Simulation summary

Within RPBE//rev-vdW-DF2, the net reaction MoF6(gas) + 3 CH3CH(CH3)OH(gas) → Mo(solid) + 3 CH3C(CH3)O(gas) + 6 HF(gas) (remark: this method missed its lab check, putting depositions too far uphill) is found to have a reaction energy from total electronic energies of 2.90 eV, a Gibbs free energy of reaction at 200 °C and 1 bar partial pressure of each gas of -1.13 eV, a Gibbs free energy of reaction at 300 °C and 1 bar partial pressure of each gas of -1.89 eV and a Gibbs free energy of reaction at 400 °C and 1 bar partial pressure of each gas of -2.65 eV.